Simulation summary

Compound, Symmetry, System, Functional, Remark, Hafnium-177 hyperfine interaction tensor eigenvalue closest to zero [MHz], Intermediate-magnitude principal value of the ¹⁷⁷Hf hyperfine tensor [MHz], Principal component of A(¹⁷⁷Hf) with the largest absolute value [MHz]
baddeleyite-type hafnium(IV) oxide, -, "Rh on the Hf site, charge -2, spin 1/2, about C1 symmetry, nucleus: Hf with 7 O at 1.98 to 2.25 Å, 3.25 Å from the atom with the most spin", HSE06, hardly checked against measurements for such a metal; the isotropic part lacks core polarization, -2.97, -3.28, -3.64
zircon-type hafnium(IV) silicate, -, "defect pair of B on the Si site and a vacant O site, charge +2, spin 1/2, about Cs symmetry, nucleus: Hf with 8 O at 2.10 to 2.31 Å, 4.07 Å from the atom with the most spin", HSE06, the isotropic part lacks core polarization, -6.46, -8.84, -9.30
HfZrO4, Pc, "Ag on Hf's site, polar orthorhombic phase, Hf and Zr in alternate (001) planes, charge +1, spin 1, about C1 symmetry, nucleus: Hf with 7 O at 2.03 to 2.24 Å, 2.24 Å from the atom with the most spin", HSE06, "hardly checked against measurements for such a metal; a lower, rearranged state exists; the isotropic part lacks core polarization", -6.38, -6.52, -7.18